Crystal & Case & Functional & Remark & Result \\
\hline
amorphous form of InGaZnO4 & O atom (bonded to 2 Ga and 1 Zn; to 1 In, 2 Ga and 1 Zn without the defect; 2.80 Å from the defect) at an O vacancy (charge 0; the missing O was bonded to 1 In, 1 Ga and 1 Zn; nearest metals In at 1.6 Å, Ga at 1.6 Å, Zn at 2.7 Å, Zn at 3.1 Å and Ga at 3.4 Å) & LAK on r2SCAN geometries & such values missed their lab check; a learned potential made the glass & NQCC C_Q for ¹⁷O -3.63 MHz \\
In-Ga-Zn oxide (amorphous, 2:1:2 metal atomic ratio) & O atom (bonded to 2 In, 1 Ga and 1 Zn; 3.00 Å from the defect) at an O vacancy holding two H (charge +2; as one H on metal and a hydroxyl; the missing O was bonded to 3 In and 1 Ga; nearest metals Ga at 1.8 Å, In at 2.3 Å, In at 2.5 Å, In at 2.5 Å and Ga at 3.6 Å) & r²SCAN & such values missed their lab check; a learned potential made the glass & NQCC C_Q for ¹⁷O 2.56 MHz; EFG asymmetry parameter η 0.44 \\
amorphous In-Ga-Zn oxide (In:Ga:Zn = 4:2:3) & O atom (bonded to 2 In and 2 Ga at 1.90 to 2.34 Å), defect-free, quenched sample 4 & r2SCAN with semicore states & such values missed their lab check; a learned potential made the glass & NQCC C_Q for ¹⁷O 3.46 MHz \\
In-Ga-Zn oxide (amorphous, 5:1:3 metal atomic ratio) & O atom (bonded to 1 In and 3 Zn; to 2 In and 2 Zn without the defect; 3.39 Å from the defect) at interstitial H (charge -1; as a hydroxyl; nearest metals Zn at 2.4 Å, Zn at 2.5 Å, In at 2.5 Å, In at 2.9 Å and In at 3.3 Å) & r²SCAN & such values missed their lab check; a learned potential made the glass; it may ionize in a larger cell; metals trap two of the electrons, and in HSE06 such forms are almost never as stable as charge +1; includes a lasting rearrangement of the glass & NQCC C_Q for ¹⁷O -2.44 MHz; EFG asymmetry parameter η 0.60 \\
In-Ga-Zn oxide (amorphous, 2:1:1 metal atomic ratio) & O atom (bonded to 2 In and 2 Zn; 3.28 Å from the defect) at interstitial H (charge +1; as a hydroxyl; nearest metals In at 2.6 Å, In at 2.8 Å, Ga at 2.8 Å, In at 2.9 Å and Ga at 3.1 Å) & HSE06 on r2SCAN geometries & such values missed their lab check; a learned potential made the glass & NQCC C_Q for ¹⁷O -2.48 MHz \\
In-Ga-Zn oxide (amorphous, 1:1:2 metal atomic ratio) & O atom (bonded to 2 In and 2 Zn; to 2 In and 1 Zn without the defect; 3.15 Å from the defect) at an O vacancy holding one H (charge -1; as H on metal; the missing O was bonded to 2 In and 2 Zn; nearest metals In at 1.7 Å, Zn at 1.9 Å, Zn at 2.0 Å, Zn at 2.6 Å and Zn at 3.3 Å) & LAK on r2SCAN geometries & such values missed their lab check; a learned potential made the glass; it may ionize in a larger cell; metals trap two of the electrons, and in HSE06 such forms are almost never as stable as charge +1; includes a lasting rearrangement of the glass & NQCC C_Q for ¹⁷O -3.06 MHz \\
amorphous ternary oxide containing indium and gallium in a mole ratio of 1 to 5 & O atom (bonded to 3 Ga at 1.81 to 1.98 Å) (the higher in coupling of 2 such), non-defective cell, melt-quench realization 2 & HSE06 on r2SCAN geometries & such values missed their lab check; a learned potential made the glass & NQCC C_Q for ¹⁷O 3.79 MHz \\
In-Ga-Zn oxide (amorphous, 10:1:1 metal atomic ratio) & O atom (bonded to 4 In at 2.11 to 2.26 Å), non-defective cell, melt-quench realization 2 & r²SCAN & such values missed their lab check; a learned potential made the glass & NQCC C_Q for ¹⁷O -2.75 MHz; EFG asymmetry parameter η 0.77 \\
In-Ga-Zn oxide (amorphous, 1:4:1 metal atomic ratio) & O atom (bonded to 3 Ga; 3.75 Å from the defect) at interstitial H (charge +1; as a hydroxyl; nearest metals Ga at 2.5 Å, Ga at 2.5 Å, Ga at 2.7 Å, Ga at 2.7 Å and Ga at 2.8 Å) & LAK on r2SCAN geometries & such values missed their lab check; a learned potential made the glass & NQCC C_Q for ¹⁷O 4.38 MHz \\
In-Ga-Zn oxide (amorphous, 5:1:6 metal atomic ratio) & O atom (bonded to 3 In and 1 Zn at 2.01 to 2.29 Å), non-defective cell, melt-quench realization 2 & LAK on r2SCAN geometries & such values missed their lab check; a learned potential made the glass & NQCC C_Q for ¹⁷O 2.07 MHz \\
amorphous ternary oxide containing gallium and zinc in a mole ratio of 5 to 1 & O atom (bonded to 4 Ga; 3.10 Å from the defect) at interstitial H (charge +1; as a hydroxyl; nearest metals Ga at 2.3 Å, Ga at 2.4 Å, Zn at 2.4 Å, Ga at 2.7 Å and Ga at 2.8 Å) & r²SCAN & such values missed their lab check; a learned potential made the glass & NQCC C_Q for ¹⁷O 2.62 MHz; EFG asymmetry parameter η 0.69 \\
amorphous ternary oxide containing indium and zinc in a mole ratio of 1 to 1 & O atom (bonded to 3 In and 1 Zn; 2.43 Å from the defect) at an O vacancy holding two H (charge +2; as one H on metal and a hydroxyl; the missing O was bonded to 4 In; nearest metals In at 2.0 Å, In at 2.1 Å, In at 2.4 Å, In at 2.6 Å and In at 3.5 Å) & LAK on r2SCAN geometries & such values missed their lab check; a learned potential made the glass & NQCC C_Q for ¹⁷O 1.60 MHz \\
In-Ga-Zn oxide (amorphous, 3:2:1 metal atomic ratio) & O atom (bonded to 3 In and 1 Zn at 2.09 to 2.22 Å), non-defective cell, melt-quench realization 1 & HSE06 on r2SCAN geometries & such values missed their lab check; a learned potential made the glass & NQCC C_Q for ¹⁷O 3.83 MHz \\
amorphous ternary oxide containing indium and zinc in a mole ratio of 1 to 3 & O atom (bonded to 1 In and 3 Zn; to 2 In and 2 Zn without the defect; 2.40 Å from the defect) at an O vacancy holding one H (charge +1; as H on metal; the missing O was bonded to 1 In and 3 Zn; nearest metals In at 1.9 Å, Zn at 2.0 Å, Zn at 2.0 Å, Zn at 2.3 Å and Zn at 3.4 Å) & LAK on r2SCAN geometries & such values missed their lab check; a learned potential made the glass; includes a lasting rearrangement of the glass & NQCC C_Q for ¹⁷O -1.26 MHz \\
amorphous ternary oxide containing gallium and zinc in a mole ratio of 1 to 5 & O atom (bonded to 2 Ga and 1 Zn; 3.23 Å from the defect) at an O vacancy holding one H (charge +1; as H on metal; the missing O was bonded to 2 Ga and 1 Zn; nearest metals Ga at 1.7 Å, Zn at 1.8 Å, Ga at 3.0 Å, Zn at 3.5 Å and Zn at 3.5 Å) & LAK on r2SCAN geometries & such values missed their lab check; a learned potential made the glass; includes a lasting rearrangement of the glass & NQCC C_Q for ¹⁷O 5.76 MHz \\
In-Ga-Zn oxide (amorphous, 1:3:2 metal atomic ratio) & O atom (bonded to 2 Ga and 1 Zn at 1.87 to 2.20 Å), non-defective cell, melt-quench realization 1 & LAK on r2SCAN geometries & such values missed their lab check; a learned potential made the glass & NQCC C_Q for ¹⁷O 5.37 MHz \\
In-Ga-Zn oxide (amorphous, 2:3:1 metal atomic ratio) & O atom (bonded to 1 In and 2 Ga at 1.84 to 2.14 Å), non-defective cell, melt-quench realization 1 & HSE06 on r2SCAN geometries & such values missed their lab check; a learned potential made the glass & NQCC C_Q for ¹⁷O 6.20 MHz \\
amorphous ternary oxide containing indium and gallium in a mole ratio of 1 to 2 & O atom (bonded to 1 In and 2 Ga at 1.85 to 2.23 Å), non-defective cell, melt-quench realization 1 & r²SCAN & such values missed their lab check; a learned potential made the glass & NQCC C_Q for ¹⁷O -3.86 MHz; EFG asymmetry parameter η 0.29 \\
amorphous In-Ga-Zn oxide (In:Ga:Zn = 3:1:2) & O atom (bonded to 3 In and 1 Ga; 3.18 Å from the defect) at an O vacancy holding one H (charge -1; as H on metal; the missing O was bonded to 1 In, 1 Ga and 2 Zn; nearest metals Zn at 1.9 Å, Ga at 1.9 Å, Zn at 2.4 Å, In at 3.2 Å and Ga at 3.4 Å) & HSE06 on r2SCAN geometries & such values missed their lab check; a learned potential made the glass; it may ionize in a larger cell; metals trap two of the electrons, and in HSE06 such forms are almost never as stable as charge +1 & NQCC C_Q for ¹⁷O -3.97 MHz \\
amorphous form of Ga2O3 & O atom (bonded to 3 Ga; 3.95 Å from the defect) (the higher in coupling of 2 such) at an O vacancy holding one H (charge +1; as H on metal; the missing O was bonded to 4 Ga; nearest metals Ga at 1.8 Å, Ga at 2.1 Å, Ga at 2.2 Å, Ga at 2.3 Å and Ga at 3.4 Å) & r²SCAN & such values missed their lab check; a learned potential made the glass & NQCC C_Q for ¹⁷O 6.06 MHz; EFG asymmetry parameter η 0.21 \\
amorphous In-Ga oxide (In:Ga = 1:1) & O atom (bonded to 2 In and 1 Ga; 2.93 Å from the defect) at interstitial H (charge -1; as a hydroxyl; nearest metals Ga at 2.6 Å, In at 2.6 Å, In at 2.6 Å, In at 2.7 Å and In at 3.2 Å) & LAK on r2SCAN geometries & such values missed their lab check; a learned potential made the glass; it may ionize in a larger cell; metals trap two of the electrons, and in HSE06 such forms are almost never as stable as charge +1 & NQCC C_Q for ¹⁷O 5.43 MHz \\
In-Ga-Zn oxide (amorphous, 1:3:6 metal atomic ratio) & O atom (bonded to 2 In, 1 Ga and 1 Zn; 3.26 Å from the defect) at an O vacancy (charge +2; the missing O was bonded to 1 In, 2 Ga and 1 Zn; nearest metals Zn at 2.3 Å, In at 2.6 Å, Ga at 2.8 Å, Ga at 2.9 Å and Ga at 3.1 Å) & LAK on r2SCAN geometries & such values missed their lab check; a learned potential made the glass; the sign means little, as η is near 1 & NQCC C_Q for ¹⁷O -3.27 MHz \\
In-Ga-Zn oxide (amorphous, 2:2:1 metal atomic ratio) & O atom (bonded to 3 In and 1 Ga; 3.33 Å from the defect) at interstitial H (charge -1; as a hydroxyl; nearest metals Ga at 2.7 Å, Zn at 2.7 Å, In at 2.9 Å, In at 2.9 Å and In at 3.1 Å) & HSE06 on r2SCAN geometries & such values missed their lab check; a learned potential made the glass; metals trap two of the electrons, and in HSE06 such forms are almost never as stable as charge +1 & NQCC C_Q for ¹⁷O 3.88 MHz \\